First-principles data

We ran r2SCAN on the 11 O atoms (those within 4 Å of the defect) at an O vacancy (charge 0; the missing O was bonded to 2 In and 2 Zn; nearest metals In at 1.7 Å, Zn at 1.8 Å, In at 2.4 Å, Ga at 3.0 Å and Zn at 3.5 Å) in amorphous InGaZnO4 (remark: not checked against measurements; a learned potential made the glass; includes a lasting rearrangement of the glass) and found that its mean initial-state ΔEB(O 1s) relative to the same atoms with no defect is -0.17 eV.